Computed values

| Formula | Case | Method | Remark | Result |
|---|---|---|---|---|
| 2×1-reconstructed Si(001), otherwise H-terminated | reaction NH3(g) → NH2* + H* (dissociative adsorption; NH2 goes to the Si atom and H to the Ge atom) at the two atoms of one dimer (bare Si and bare Ge), 2.36 nm² cell | RPBE//r2SCAN+rVV10 | not checked against measurements | adsorption energy before reaction (negative if bound) -0.94 eV; reaction energy (from the separated reactants to the product) -1.41 eV |
| Si(111), with one H on each top Si atom | etch step (*Si)3Si• + FNO(g) → (*Si)3SiF + NO(g) (the dangling bond taking F from FNO), 1.15 nm² cell | RPBE//r2SCAN+rVV10 | not checked against measurements | adsorption energy before reaction (negative if bound) -0.68 eV |
| OH-covered amorphous SiO<sub>2</sub> (4.1 nm⁻²) | etch step (*O)2SiF2 + H2O(g) → (*O)SiF2(OH) + *OH (H2O breaking the Si-O back bond; once the site has reacted with 1 HF), at a site where one Si atom starts bonded to F at 1.57, F at 1.58, O at 1.59, O at 1.61 Å, 1.45 nm² cell | RPBE//r2SCAN+rVV10 | not checked against measurements; one patch of a glass that a learned potential made; one site of one small amorphous model; the surface is metastable, as it has a lower form | adsorption energy before reaction (negative if bound) -0.33 eV; reaction energy (from the separated reactants to the product) 0.31 eV; reaction energy (from the separated reactants to the product, at the best site found) -0.13 eV |
| otherwise H-covered GaN(0001) | reaction GaCl(g) + NH2* → NH(GaHCl)* (insertion in a surface bond) at a surface Ga atom, H on three top atoms in four, a neighbouring Ga bears H, 1.05 nm² cell | ωB97M-V//r2SCAN+rVV10 | not checked against measurements; the surface rearranged as it relaxed | adsorption energy before reaction (negative if bound) -1.94 eV; reaction energy (from the separated reactants to the product) -0.67 eV |